First-principles data

compound  space group  system  method  N(E) within ~0.4 eV of E_F [states/eV per atom]  spin polarisation near the Fermi level [%]  total magnetization of the cell [μ_B]  maximum site-projected spin moment [μ_B]
Ag2 F6 Ir1  P-31m  neutral F vacancy defect (Vac_{F}), 27-atom supercell  DFT-PBEsol  0.632  -33.14  2.001  0.379